Computed values

Cs2TcBr4I2 (I4/mmm), (100) surface, 15.5 Å film; r2SCAN+SOC; near-Fermi-level density of states (DOS, window half-width ≈ 0.2 eV) 1.319 states/eV per atom
ZnZr2N (11-20) (R-3m), 4.9 Å thick; vdW-DF-cx; near-Fermi-level density of states (DOS, window half-width ≈ 0.2 eV) 0.647 states/eV per atom
Ag2Au2La (1 0 0) (I4/mmm), 8.0 Å thick; HISS (remark: doubtful); near-Fermi-level density of states (DOS, window half-width ≈ 0.2 eV) 0.348 states/eV per atom
Co4ZrGe6 (1 0 0) (I-42m), 9.2 Å thick; HISS; near-Fermi-level density of states (DOS, window half-width ≈ 0.2 eV) 0.282 states/eV per atom
Ni2CoMoSi5 (I-4m2); vdW-DF2; near-Fermi-level density of states (DOS, window half-width ≈ 0.2 eV) 0.427 states/eV per atom
W2GeSi3 (0 1 0) (Immm), 11.9 Å thick; HSE06; near-Fermi-level density of states (DOS, window half-width ≈ 0.2 eV) 0.215 states/eV per atom
Sn2RhNiLa (1 0 0) (P4/nmm), 4.4 Å thick; PBEsol (remark: doubtful); near-Fermi-level density of states (DOS, window half-width ≈ 0.2 eV) 0.699 states/eV per atom
W8Nb (I4/mmm); HSE06; near-Fermi-level density of states (DOS, window half-width ≈ 0.2 eV) 0.317 states/eV per atom